We ran r2SCAN molecular dynamics on the recoil ejection of HfCl from the surface of aminated monoclinic HfO2(001), with 3.8 bridging NH2 and 3.8 bridging OH per nm², then modified (added HCl: 1.9 per nm²) (kick along the outward normal to the group HfCl as a whole with ligands that it shared with its neighbours, which has 6 Hf-O and 1 Cl-Hf bonds to the surface and whose Hf lies 3.18 Å below the highest atom, 1.06 nm² cell at 0 K, one trajectory after a recoil of 25.11 eV, the departing fragment being the kicked atoms with any ligands that hung on them, less any that have broken away) (remark: may be off, as the trajectory didn't conserve energy well) and found that its Δz(t = 369.41 fs) of the outgoing fragment is 6.50 Å, its Δz(t = 423.79 fs) of the outgoing fragment is 7.01 Å and its Δz(t = 479.97 fs) of the outgoing fragment is 7.50 Å.
We ran r2SCAN molecular dynamics on the recoil ejection of Cl from the surface of Si(111), with one H on each top Si atom, then modified (added HCl: 3.5 per nm²) (kick along the outward normal to the Cl atom, which has 1 Cl-Si bond to the surface and is outermost, 1.15 nm² cell at 0 K, one trajectory after a recoil of 4.271 eV, the departing fragment being the kicked atoms with any ligands that hung on them, less any that have broken away) and found that its Δz(t = 293.94 fs) of the outgoing fragment is 3.50 Å.